[HISS] P on Si's site with added H near the interface of nitrided SiO2 on 4H-SiC(11-20), 2.2 Å on the 4H-SiC side of interface 1 (remark: one site in one model; its depth differs with its charge; the same calculation in HSE06 missed its lab check): defect level (+2/0) above EV of 4H-SiC = 2.55 eV